We ran MS0 on L21 FeCo₂Ge and found that its magnetic moment is 1.50 μB per atom. Experiment gives it a saturation moment per atom of 1.48 μB (Heusler).